CaGa₂O₄ (Ama2, #40), holes | r2SCAN with spin–orbit coupling | Seebeck coefficient S at T = 900 K and doping concentration 1e+18 cm⁻³ 721 uV/K | Seebeck coefficient S at T = 900 K and doping concentration 1e+19 cm⁻³ 523 uV/K | Seebeck coefficient S at T = 900 K and doping concentration 1e+20 cm⁻³ 327 uV/K | Seebeck coefficient S at T = 900 K and doping concentration 1e+21 cm⁻³ 150 uV/K
Li₄MoO₅ (P1̄, #2), electrons | r2SCAN with spin–orbit coupling | Seebeck coefficient S at T = 900 K and doping concentration 1e+18 cm⁻³ -824 uV/K | Seebeck coefficient S at T = 900 K and doping concentration 1e+19 cm⁻³ -625 uV/K | Seebeck coefficient S at T = 900 K and doping concentration 1e+20 cm⁻³ -427 uV/K | Seebeck coefficient S at T = 900 K and doping concentration 1e+21 cm⁻³ -228 uV/K
AgHg₂GaS₄ (I4̄2m, #121), electrons | r2SCAN with spin–orbit coupling (remark: The undoped crystal's own electrons and holes change the coefficient by 10 μV/K or more up to 10¹⁸ per cm³ at 900 K, and the second set's often at heavier doping and lower temperature too. Those values hang on the gap, and on giving electrons and holes the same relaxation time. r2SCAN usually makes a gap too narrow. HSE06 gives these bands a gap of 1.20 eV) | Seebeck coefficient S at T = 900 K and doping concentration 1e+18 cm⁻³ -229 uV/K | Seebeck coefficient S at T = 900 K and doping concentration 1e+19 cm⁻³ -171 uV/K | Seebeck coefficient S at T = 900 K and doping concentration 1e+20 cm⁻³ -67 uV/K
Ag₂HgSiO₄ (Fmm2, #42), holes | HSE06 with spin–orbit coupling | Seebeck coefficient S at T = 900 K and doping concentration 1e+18 cm⁻³ 541 uV/K | Seebeck coefficient S at T = 900 K and doping concentration 1e+19 cm⁻³ 594 uV/K | Seebeck coefficient S at T = 900 K and doping concentration 1e+20 cm⁻³ 400 uV/K | Seebeck coefficient S at T = 900 K and doping concentration 1e+21 cm⁻³ 208 uV/K
K₃VO₂(SO₄)₂ (P2₁, #4), electrons | r2SCAN with spin–orbit coupling (remark: The electrons are so heavy that they may hop rather than move in bands, which the calculation assumes) | Seebeck coefficient S at T = 900 K and doping concentration 1e+18 cm⁻³ -882 uV/K | Seebeck coefficient S at T = 900 K and doping concentration 1e+19 cm⁻³ -684 uV/K | Seebeck coefficient S at T = 900 K and doping concentration 1e+20 cm⁻³ -485 uV/K | Seebeck coefficient S at T = 900 K and doping concentration 1e+21 cm⁻³ -286 uV/K
TaMnCoAl (F4̄3m, #216), holes | HSE06 with spin–orbit coupling | Seebeck coefficient S at T = 900 K and doping concentration 1e+18 cm⁻³ 717 uV/K | Seebeck coefficient S at T = 900 K and doping concentration 1e+19 cm⁻³ 528 uV/K | Seebeck coefficient S at T = 900 K and doping concentration 1e+20 cm⁻³ 337 uV/K | Seebeck coefficient S at T = 900 K and doping concentration 1e+21 cm⁻³ 185 uV/K
SrMg₂N₂ (P3̄m1, #164), electrons | r2SCAN with spin–orbit coupling | Seebeck coefficient S at T = 900 K and doping concentration 1e+18 cm⁻³ -680 uV/K | Seebeck coefficient S at T = 900 K and doping concentration 1e+19 cm⁻³ -482 uV/K | Seebeck coefficient S at T = 900 K and doping concentration 1e+20 cm⁻³ -289 uV/K | Seebeck coefficient S at T = 900 K and doping concentration 1e+21 cm⁻³ -122 uV/K
Na₂GeO₃ (Cmc2₁, #36), electrons | HSE06 with spin–orbit coupling | Seebeck coefficient S at T = 900 K and doping concentration 1e+18 cm⁻³ -530 uV/K | Seebeck coefficient S at T = 900 K and doping concentration 1e+19 cm⁻³ -334 uV/K | Seebeck coefficient S at T = 900 K and doping concentration 1e+20 cm⁻³ -152 uV/K